First-principles data

| crystal | symmetry | case | method | result |
|---|---|---|---|---|
| Zr10Rh9CuSn2Bi8 | P-4 | temperature: 900, bands: hse06, carriers: electrons, doping: 19 | AMSET without the carriers' screening of phonons (r2SCAN's bands fitted to HSE06's, with spin-orbit coupling) | AMSET electron drift mobility at T = 900 K 9 cm²/Vs; AMSET-calculated n-type mobility at 900 K along the axis with the second-highest mobility 3 cm²/Vs; Fröhlich scattering fraction for electrons in the impurity-free crystal at 900 K 97 %; polar optical phonon scattering rate of electrons in the pure crystal at 900 K 106.3 per ps; electron drift mobility μ computed using AMSET at a carrier density of 10¹⁹ cm⁻³ and 900 K 9 cm²/Vs; σ (AMSET, n_e = 10¹⁹ cm⁻³, T = 900 K) 14 S/cm |
| ZnAu2O4 | C2/m | temperature: 900, bands: hse06, carriers: electrons, doping: 19 | AMSET without the carriers' screening of phonons (r2SCAN's bands fitted to HSE06's, with spin-orbit coupling) | AMSET electron drift mobility at T = 900 K 4 cm²/Vs; AMSET-calculated n-type mobility at 900 K along the axis with the second-highest mobility 5 cm²/Vs; Fröhlich scattering fraction for electrons in the impurity-free crystal at 900 K 94 %; polar optical phonon scattering rate of electrons in the pure crystal at 900 K 317.4 per ps; electron drift mobility μ computed using AMSET at a carrier density of 10¹⁹ cm⁻³ and 900 K 4 cm²/Vs; σ (AMSET, n_e = 10¹⁹ cm⁻³, T = 900 K) 6 S/cm |
| Bi6WO12 | R-3, #148 | temperature: 900, bands: hse06, carriers: electrons, doping: 19 | AMSET without the carriers' screening of phonons (r2SCAN's bands fitted to HSE06's, without spin-orbit coupling) | AMSET electron drift mobility at T = 900 K 2 cm²/Vs; AMSET-calculated n-type mobility at 900 K along the axis with the second-highest mobility 2 cm²/Vs; Fröhlich scattering fraction for electrons in the impurity-free crystal at 900 K 99 %; polar optical phonon scattering rate of electrons in the pure crystal at 900 K 783.6 per ps; electron drift mobility μ computed using AMSET at a carrier density of 10¹⁹ cm⁻³ and 900 K 2 cm²/Vs; σ (AMSET, n_e = 10¹⁹ cm⁻³, T = 900 K) 2 S/cm |
| Ag2ZnO2 | C2/c, #15 | - | AMSET without the carriers' screening of phonons (r2SCAN's bands fitted to HSE06's, with spin-orbit coupling) | AMSET electron drift mobility at T = 900 K 20 cm²/Vs; maximum n-type power factor at 900 K (AMSET) 6.5 μW/(cm K²); S (AMSET, n_e = 10¹⁹ cm⁻³, T = 900 K) -345 μV/K; zT_max (n-type, 900 K, assumed κ_lat) 0.43; AMSET-calculated n-type mobility at 900 K along the axis with the second-highest mobility 19 cm²/Vs; polar optical phonon scattering rate of electrons in the pure crystal at 900 K 162.0 per ps |
| Ag3Ge5P6 | I-43m, #217 | temperature: 900, bands: hse06, carriers: electrons, doping: 19 | AMSET without the carriers' screening of phonons (r2SCAN's bands fitted to HSE06's, with spin-orbit coupling) | AMSET electron drift mobility at T = 900 K 222 cm²/Vs; AMSET-calculated n-type mobility at 900 K along the axis with the second-highest mobility 222 cm²/Vs; Fröhlich scattering fraction for electrons in the impurity-free crystal at 900 K 95 %; polar optical phonon scattering rate of electrons in the pure crystal at 900 K 25.6 per ps; electron drift mobility μ computed using AMSET at a carrier density of 10¹⁹ cm⁻³ and 900 K 166 cm²/Vs; σ (AMSET, n_e = 10¹⁹ cm⁻³, T = 900 K) 267 S/cm |
| Cu2HgTiTe4 | P-42m, #111 | temperature: 900, bands: hse06, carriers: electrons, doping: 19 | AMSET without the carriers' screening of phonons (r2SCAN's bands fitted to HSE06's, with spin-orbit coupling) | AMSET electron drift mobility at T = 900 K 29 cm²/Vs; AMSET-calculated n-type mobility at 900 K along the axis with the second-highest mobility 38 cm²/Vs; Fröhlich scattering fraction for electrons in the impurity-free crystal at 900 K 92 %; polar optical phonon scattering rate of electrons in the pure crystal at 900 K 90.3 per ps; electron drift mobility μ computed using AMSET at a carrier density of 10¹⁹ cm⁻³ and 900 K 23 cm²/Vs; σ (AMSET, n_e = 10¹⁹ cm⁻³, T = 900 K) 38 S/cm |
| Mo4SiO8 | F-43m | temperature: 900, bands: hse06, carriers: electrons, doping: 19 | AMSET without the carriers' screening of phonons (r2SCAN's bands fitted to HSE06's, with spin-orbit coupling) | AMSET electron drift mobility at T = 900 K 9 cm²/Vs; AMSET-calculated n-type mobility at 900 K along the axis with the second-highest mobility 9 cm²/Vs; Fröhlich scattering fraction for electrons in the impurity-free crystal at 900 K 91 %; polar optical phonon scattering rate of electrons in the pure crystal at 900 K 153.3 per ps; electron drift mobility μ computed using AMSET at a carrier density of 10¹⁹ cm⁻³ and 900 K 7 cm²/Vs; σ (AMSET, n_e = 10¹⁹ cm⁻³, T = 900 K) 12 S/cm |
| wurtzite ZnO | P63mc | - | AMSET without the carriers' screening of phonons (r2SCAN's bands fitted to HSE06's, with spin-orbit coupling) | AMSET electron drift mobility at T = 900 K 28 cm²/Vs; maximum n-type power factor at 900 K (AMSET) 3.4 μW/(cm K²); S (AMSET, n_e = 10¹⁹ cm⁻³, T = 900 K) -252 μV/K; zT_max (n-type, 900 K, assumed κ_lat) 0.24; AMSET-calculated n-type mobility at 900 K along the axis with the second-highest mobility 28 cm²/Vs; polar optical phonon scattering rate of electrons in the pure crystal at 900 K 210.7 per ps |
| MgTe (magnesium telluride) | R-3m, #166 | temperature: 900, bands: hse06, carriers: electrons, doping: 19 | AMSET without the carriers' screening of phonons (r2SCAN's bands fitted to HSE06's, with spin-orbit coupling) | AMSET electron drift mobility at T = 900 K 12 cm²/Vs; AMSET-calculated n-type mobility at 900 K along the axis with the second-highest mobility 18 cm²/Vs; Fröhlich scattering fraction for electrons in the impurity-free crystal at 900 K 98 %; polar optical phonon scattering rate of electrons in the pure crystal at 900 K 265.0 per ps; electron drift mobility μ computed using AMSET at a carrier density of 10¹⁹ cm⁻³ and 900 K 12 cm²/Vs; σ (AMSET, n_e = 10¹⁹ cm⁻³, T = 900 K) 19 S/cm |